Computed values

crystal, space group, theory, computed energy gap [eV]
Si5CGe4, I-4m2, rMS-RPBEl, 0.0